Task: estimate the PBEsol ΔSCF on r2SCAN geometries result for an As_{In} center in zinc-blende InP (charge 0, atom: P with 1 As at 2.51 Å and 3 In at 2.57 Å, 2.5 Å from the defect) (remark: such values missed their lab check, which had only other elements; one k-point can split like atoms by about 0.3 eV).
Answer: core-level P 2p binding-energy shift (relative to the perfect crystal) 0.05 eV